Simulation summary

Crystal, Space group, System, Functional, Remark, Result
"aqueous oxidation of the Ge-Si bond of Ge(OH)2-Si on an edge of a ten-atom cage cut from silicon and capped with H, as on a (100) face, with Si elsewhere (a cluster model of SiGe) by peracetic acid", -, "3 further explicit waters, etchant at 1 mol/L, multistep oxidation", ωB97M-V/SMD//B3LYP-D4, this method missed its lab check; the change with temperature is unreliable; ωB97M-V's barriers for Ge and SiGe are far above those from measured etch rates, "effective activation Gibbs energy at 80 °C (maximum rise above the lowest preceding minimum, reactants included) 102.9 kJ/mol; log10 of the per-bond transition state theory rate in s⁻¹ at 80 °C in 1 M etchant -2.4"
wurtzite ZnO, -, "Ag–Mg defect pair (Ag(Zn)–Mg(Zn)), charge 0, spin 1/2, about C1 symmetry, nucleus: O with 3 Zn at 1.94 Å and 1 Ag at 2.29 Å, 2.29 Å from the atom with the most spin", r2SCAN on HSE06 geometries, in a test radical the isotropic part was over 25% off the all-electron value, ¹⁷O hyperfine coupling (A_xx + A_yy + A_zz)/3 -15.4 MHz; ¹⁷O anisotropic HFCC A_aniso (A∥ = A_iso + 2A_aniso) -12.7 MHz
Ga on Al's site near the interface of Al2O3 on GaN(0001), -, "4.9 Å into the amorphous Al2O3 from interface 2, the N face, (000-1), of GaN against Al2O3, at a site bonded to 5 O", r2SCAN, one site in one model; one charge is only metastable; the glass itself may hold the carrier; includes a wider rearrangement of the stack; not converged with the cell's size; the same calculation in HSE06 missed its lab check, thermodynamic charge-state transition energy (-1/-2) from the valence band top of GaN 2.76 eV
Ga3AlP4, P-43m, "W on Al's site, an ordered alloy", r2SCAN, the spin is unsure, "number of unpaired electrons in the +1 charge state 2; number of unpaired electrons in the 0 charge state 1; number of unpaired electrons in the -1 charge state 0.0; m_loc(W), q = +1, PAW-sphere projection 1.47 Bohr magnetons; m_loc(W), q = 0, PAW-sphere projection 0.75 Bohr magnetons"
ordered Hf0.5Zr0.5O2, P-1, "interstitial Ag (Ag(i)), an ordered alloy, with the pure elements as reservoirs", r2SCAN with HSE06 band edges, a lower state may be missing; not checked against measurements, formation energy with the Fermi level at midgap 4.12 eV; equilibrium charge state for a mid-gap Fermi level 1 e
a-In-Ga-O (cation ratio In:Ga = 1:2), -, "O atom (neighbours Ga at 1.85 Å (which has 4 O), In at 2.10 Å (5 O), In at 2.16 Å (5 O)), defect-free, quenched sample 5, 1 eV broadening, energy scale calibrated to ZnO's measured peak", r2SCAN with a full core hole, such values missed their lab check; a learned potential made the glass, oxygen K-edge photoabsorption onset (defined by σ reaching 0.25 Mb) 532.01 eV; centre of gravity of the oxygen K-edge X-ray absorption spectrum over 528–548 eV 538.38 eV; O K-edge XANES peak energy (peak 1 of 4) 533.6 eV; photon energy of O K-edge absorption peak 2 of 4 535.9 eV; energy of the 3rd of 4 peaks in the O K-edge XAS spectrum 539.2 eV; O K-edge XANES peak energy (peak 4 of 4) 546.2 eV
4H-SiC, -, "Ga–Ti defect pair (Ga(Si)–Ti(Si)), 4H polytype, charge 0, spin 1/2, on the hexagonal site of Si and the quasi-cubic site of Si, about Cs symmetry, nucleus: Si with 4 C at 1.86 to 1.89 Å, 1.86 Å from the atom with the most spin, mean of 2 alike", r2SCAN on HSE06 geometries, probably depends on the cell's size; the isotropic part lacks core polarization, isotropic ²⁹Si hyperfine parameter A_iso 9.21 MHz; axial spin-dipolar term b of the ²⁹Si A-tensor (A∥ = a_iso + 2b) 0.19 MHz
β-Si3N4(0001) with 6.0 F and 6.0 NH per nm², -, "etch step (*N)2(*NH)SiF + HF(g) + NH3(g) → (*N)(*NH)SiF2 + *NH + NH3(g) (HF breaking the Si-N back bond (to *N), with NH3 as the proton's relay), 1.50 nm² cell", r2SCAN+rVV10, the product has a lower form, newly formed Si–F bond distance in the product state 1.59 angstrom; newly formed N–H bond distance in the product state 1.01 angstrom
cubic Y2O3, -, "Al substitutional on Y (Al(Y)), on the Y site with 6 O neighbours at a mean 2.28 Å, net spin 1 μB at charge +1 and 0 μB at charge 0", HSE06, the host also self-traps holes; such energies were too low in their lab check, "E_opt (vertical), hole photoionization to the valence band from charge +1 2.14 eV"
"amorphous mixed oxide of indium, gallium and zinc in the atomic proportions 1:4:1", -, "O atom (bonded to 1 In and 2 Ga; 3.96 Å from the defect) at interstitial H (charge +1; as a hydroxyl; nearest metals Ga at 2.5 Å, Ga at 2.6 Å, Ga at 2.6 Å, Ga at 3.1 Å and Ga at 3.2 Å)", r2SCAN, "not checked against measurements; a learned potential made the glass; without the cell's charged background, about 0.2 eV higher per unit of positive charge; with the core hole its sign may differ", initial-state chemical shift of the O 1s binding energy from its mean in the defect-free film -0.11 eV; initial-state chemical shift of the O 1s XPS binding energy from the same atom's defect-free value 0.12 eV
step MoOCl4* + B* → MoOCl3* + BCl* on Mo(321) with a preadsorbed B coverage of 16.2 nm⁻², -, 1.11 nm² cell, r2SCAN+rVV10//rev-vdW-DF2, the same calculation in rev-vdW-DF2 missed its lab check on clean surfaces' barriers; the surface itself rearranges; the search may have missed a lower arrangement of the layer; the clean surface's value is doubtful, "change in transition-state energy from the clean surface, with both energies relative to the gas 3.46 eV"
clean (0001) surface of ruthenium, -, "C atom (bonded to 3 H and Zn; one of 2 alike) of intact adsorbed ZnMe2, coverage 0.99 per nm²", PBEsol ΔSCF on r2SCAN+rVV10 geometries, "its lab check passed, but had no case like this; at best metastable, as a reacted form is lower", BE(C 1s) relative to the Fermi edge with single-line experimental calibration 283.31 eV
MoC, P-6m2, Zn substitutional on C (Zn(C)), RPBE on r2SCAN geometries, not checked against measurements, solution energy of Zn relative to bulk Zn and diamond 5.67 eV
beta-Ga2O3, C2/m, "Ir substitutional on Ga (Ir(Ga)), charge +2, spin 1, on the Ga site with 6 O at a mean 2.00 Å, about Cs symmetry, nucleus: Ga with 6 O at 1.90 to 2.21 Å, 3.17 Å from the atom with the most spin, mean of 2 alike", HSE06, the isotropic part lacks core polarization, ⁶⁹Ga principal hyperfine coupling constant (smallest in magnitude) 12.3 MHz; ⁶⁹Ga principal hyperfine coupling constant (second largest in magnitude) 12.8 MHz; largest-magnitude principal value of the ⁶⁹Ga hyperfine tensor 17.1 MHz
Ni2Si, Pnma, "free-standing 1.05 nm thick (001) film, 18 atomic layers, both faces Ni-terminated and cut 0.64 Å above the next Si layer", RPBE on rescaled r2SCAN geometries, this method missed its lab check on elements' work functions, work function 4.49 eV
bixbyite In2O3, -, "Mo–F defect pair (Mo(In)–F(i)), charge 0, spin 1, on the In site with 6 O at a mean 2.19 Å, about C1 symmetry", PBEsol on HSE06 geometries, -, net unpaired spin on all fluorine atoms combined 0.03 electrons; net unpaired spin on all indium atoms combined 0.18 electrons; net unpaired spin on all molybdenum atoms combined 1.35 electrons; net unpaired spin on all oxygen atoms combined 0.44 electrons
gas-phase proton-transfer reaction TaBr5 + H2O2 → Ta(OOH)Br4 + HBr, -, -, PBE0-D3(BJ)//ωB97X-D3(BJ), the same calculation in ωB97M-V missed its lab check on transition metals' reaction enthalpies, H(products) − H(reactants) at 298 K -14.2 kJ/mol
NbSi2, P6222, "dissolved Zr, rich limits set by the pure elements or spontaneous vacancies, ignoring other compounds", r2SCAN, this method missed its lab check; this route is in doubt, "Nb-rich equilibrium activation enthalpy of diffusion via V_Nb, with its most stable site as the zero of energy 8.71 eV; equilibrium activation energy for diffusion by the Nb vacancy mechanism, relative to its most stable site (Si-rich limit) 7.10 eV"
"Si2H6(ads) → SiH3SiH2(ads) + H(ads) on Si-terminated PtSi(011), axes b < a < c, at an F precoverage of 5.1 nm⁻²", -, 1.58 nm² cell, harmonic transition-state theory on RPBE//rev-vdW-DF2, -, log10 of the backward rate constant in site⁻¹ s⁻¹ at 300 °C and unit coverages 10.4
surface reaction SiHCl3_ad → SiHCl2_ad + Cl_ad on Si-terminated MoSi2(112) (tetragonal phase) in the presence of 6.5 coadsorbed Br per nm², -, 1.24 nm² cell, harmonic transition-state theory on optB88-vdW//rev-vdW-DF2, "the same calculation in rev-vdW-DF2 missed its lab check on clean surfaces' barriers; the surface itself rearranges; the layer rearranges into a lower form than its reference; the layer has a lower arrangement that the search missed; the barrier may be too high, as the path starts above the reactants' lowest state; counts from the reactant's rearranged layer; the top may be too high, as its layer is in a higher form than the reactant's", log10 k_fwd (s⁻¹) at 200 °C -12.7; log10 k_fwd (s⁻¹) at 300 °C -8.5; log10 k_fwd (s⁻¹) at 400 °C -5.5
antipolar orthorhombic Pbca Hf0.5Zr0.5O2 with an aluminum cation fraction of 12.5% and a compensating oxygen-vacancy concentration of 3.12% of O sites, -, "clamped to the polar phase's (111) plane at 0% biaxial strain, in its own lowest orientation, one quasi-random Hf14Zr14Al4O62 cell", HSE06 on r2SCAN+rVV10 geometries, not checked against measurements; the polar phase is strongly distorted; a more distorted form of the stress-free polar phase is lower, relative energy (polar Pca2_1 film = 0) 9.9 meV per formula unit
"TiN/o-ZrO2/TiN stack in short circuit ((001)-oriented Pca2_1 film, Ti-terminated (111) electrodes)", -, "8 cation planes thick, rock-salt TiN strained to fit the film, abrupt single-domain model, polarization counted from cubic fluorite, with 1/2 O added for each outermost cation at its top interface, polarized toward the top interface", TASK on r2SCAN+rVV10 geometries, "not checked against measurements; a band edge is near the Fermi level in r2SCAN+rVV10, so carriers may spill into the film in the reference capacitor; electrons in the film probably pin an interface's barrier in the reference capacitor", change in conduction band offset at the top electrode relative to the stoichiometric interface 0.23 eV
SF6 adsorbed on freestanding monolayer h-BN, -, "coverage 0.74 per nm², intact", r2SCAN+rVV10, -, "Bader charge on the adsorbate (net, positive for electron loss) -0.02 e; VL shift upon adsorption -0.03 eV"
ligand exchange in water ([Ga(NO3)2(H2O)4]⁺ + NO3⁻ ⇄ [Ga(NO3)3(H2O)3] + H2O), -, "ligand, in any protonation state: nitrate", ωB97M-V/C-PCM//B3LYP-D4 with no outer waters, the same calculation in ωB97M-V/SMD missed its lab check, lg K for complex formation at 25 °C 5.1
Ni(PF3)4* → Ni(PF3)3* + PF3* step on a mixed Ni/Si-terminated NiSi(111) slab carrying 2.6 co-adsorbed H per nm², -, 1.54 nm² cell, rev-vdW-DF2, -, Ni-P bond length in the transition state (breaking bond) 3.26 angstrom; magnitude of the TS imaginary frequency with the slab atoms held fixed 44 1/cm; Bader charge on the adsorbate in the transition state (net) -0.15 e; E_ZPE(TS) − E_ZPE(IS) -0.06 eV
"amorphous mixed oxide of indium, gallium and zinc in the atomic proportions 3:2:1", -, "In atom (bonded to 6 O; 3.03 Å from the defect) at interstitial H (charge +1; as a hydroxyl; nearest metals In at 2.5 Å, Zn at 2.5 Å, Zn at 2.8 Å, In at 2.9 Å and In at 3.0 Å)", HSE06 on r2SCAN geometries, "such values missed their lab check, which had only other elements; a learned potential made the glass", nuclear quadrupole interaction constant C_Q(¹¹⁵In) 220 MHz
the third transition state in the aqueous cleavage of the Si-N bond of Si(OSiH3)3-NHSiH3 (a cluster model of silicon oxynitride) by H2F3⁻, -, "3 further explicit waters, etchant at 1 mol/L, associative path; at this point: Si-N breaks", B3LYP-D4/C-PCM, -, interatomic distance r(Si-N) for the bond to the departing group 2.495 angstrom; magnitude of the imaginary vibrational frequency 152 1/cm
Au interstitial in a-La2O3, -, Fermi level at mid-gap, r2SCAN+rVV10 on r2SCAN geometries, not checked against measurements; a learned potential made the glass, q of the most stable charge state 1 e
Mg-doped 180° (100) domain wall (Mg on the Hf site) in the polar orthorhombic Pca2_1 phase of HfO2, -, "with the tetragonal pattern reversed and the polar layers in register, charge -2, defect at (0, 0, 0) of the non-polar parent's cell, one defect per 51 Å² of wall, wall moving with oxygen crossing the cation plane", LDA on r2SCAN+rVV10 geometries, not checked against measurements, "DW migration barrier, defect-free, same wall area 0.124 eV"
gas-phase dissociation MnCp(CO)2(CNMe) → MnCp(CO)(CNMe) + CO, -, CNMe: methyl isocyanide, B2GP-PLYP-D3(BJ)//ωB97X-D3(BJ), not checked against measurements; the double hybrid and the other functionals disagree; a ground state's spin is unsure; spin-contaminated, 0 K bond dissociation energy 3.59 eV
(001) SnF4, -, "reaction Sn(OCH3)4* → Sn vacancy + Sn(OCH3)4(g) at a top Sn atom (originally bonded to 6 F), 1.65 nm² cell", rev-vdW-DF2//r2SCAN+rVV10, not checked against measurements; a state may be metastable, energy to desorb the etch product 3.75 eV
transition state of the gas-phase ligand exchange NbCp(CO)4 + Al(CH3)3 → Nb(CH3)(CO)4 + Al(CH3)2Cp, -, singlet path, ωB97X-D3(BJ), -, d(Nb–C) of the breaking bond 3.39 angstrom; bond order (Mayer) of the Nb–C bond undergoing cleavage 0.07; d(Al–C) of the breaking bond 2.16 angstrom; bond order (Mayer) of the Al–C bond undergoing cleavage 0.59; length of the forming Nb–C bond 2.40 angstrom; MBO of the forming Nb–C bond 0.53